Calculations on trigonal Ge2O5Sn in P-3, No. 147 with r2SCAN+rVV10 yield a formation energy per atom of -1.8 eV/atom.
Calculations on monoclinic BiFO6P2 in P2_1/c, No. 14 with r2SCAN+rVV10 yield a formation energy per atom of -2.3 eV/atom.
Calculations on orthorhombic Cr2IrSe5 in Pnma, No. 62 with r2SCAN+rVV10 yield a formation energy per atom of -0.7 eV/atom.
With r2SCAN+rVV10, we obtain for triclinic LaNbS4 in P-1, No. 2 a formation energy per atom of -1.6 eV/atom.